SiClI2* → SiI2* + Cl* on the Sc/Si-terminated ScSi(010) surface (lattice constants c < a < b) by rev-vdW-DF2 (remark: a reactant or product has no intact minimum; further bonds break past the saddle) → breaking Cl-Si bond distance at the TS 2.92 angstrom, magnitude of the TS imaginary frequency with the slab atoms held fixed 29 cm^-1, net Bader charge of the adsorbate at the transition state -1.21 e, zero-point vibrational energy correction to the forward reaction barrier -0.02 eV
loss of one Cl atom from adsorbed SiClI3 to the Co/Si-terminated CoSi2(110) surface, leaving SiI3* and Cl* by rev-vdW-DF2 (remark: a lower path, on which other bonds change too, may exist) → breaking Cl-Si bond distance at the TS 2.40 angstrom, magnitude of the TS imaginary frequency with the slab atoms held fixed 149 cm^-1, net Bader charge of the adsorbate at the transition state -0.39 e, zero-point vibrational energy correction to the forward reaction barrier -0.03 eV